Calculated properties

* Ag2AuVS4 (#121), neutral vacant Au site, 32-atom cell, from the pure elements: PET-OMat-S (machine-learned potential) defect formation enthalpy ΔH_f 0.24 eV
* CuIn2PSe2 (#119), (100)-oriented surface, 10.3 Å film: r2SCAN electron affinity 4.40 eV